DFT results

gas-phase dissociative electron attachment e⁻ + WF5(SMe) → WF4(SMe) + F⁻ by B2GP-PLYP-D3(BJ)//ωB97X-D3(BJ) (remark: not checked against measurements) → thermodynamic threshold (T = 0 K) 0.86 eV
reaction RuOCl4(g) + e⁻ → RuCl4⁺(g) + O⁻(g) + e⁻ by r2SCAN-D4//ωB97X-D3(BJ) (remark: not checked against measurements) → thermodynamic threshold (T = 0 K) 11.36 eV
gas-phase electron-impact dissociative ionization PH2Cl + e⁻ → H⁺ + PHCl + 2e⁻ by r2SCAN-D4//ωB97X-D3(BJ) (remark: not checked against measurements) → thermodynamic threshold (T = 0 K) 16.72 eV
gas-phase ion-pair formation e⁻ + GeH2(PMe3) → GeH2⁻ + PMe3⁺ + e⁻ by ωB97M-V//ωB97X-D3(BJ) (remark: not checked against measurements) → thermodynamic threshold (T = 0 K) 8.15 eV
gas-phase electron-impact dissociative ionization MoF2Cl3 + e⁻ → F⁺ + MoFCl3 + 2e⁻ by B2GP-PLYP-D3(BJ)//ωB97X-D3(BJ) (remark: not checked against measurements) → thermodynamic threshold (T = 0 K) 20.92 eV
gas-phase dissociative ionization e⁻ + V(NEtMe) → V⁺ + NEtMe + 2 e⁻ by r2SCAN-D4//ωB97X-D3(BJ) (remark: not checked against measurements) → thermodynamic threshold (T = 0 K) 9.85 eV
gas-phase dissociative electron attachment e⁻ + CF3COMe → CF3C(O)CH2⁻ + H, parent molecule: 1,1,1-trifluoroacetone by B2GP-PLYP-D3(BJ)//ωB97X-D3(BJ) (remark: not checked against measurements) → thermodynamic threshold (T = 0 K) 1.44 eV
CoO⁻ + OH channel of dissociative attachment to CoO(OH) in the gas phase by r2SCAN-D4//ωB97X-D3(BJ) (remark: not checked against measurements; a ground state's spin is unsure) → thermodynamic threshold (T = 0 K) 2.46 eV